Calculated properties

Calculations on C10H14N2O8P2Zn2 (space group P21/c) with r2SCAN+rVV10 yield a m_h* (∥ b) of 40 m0.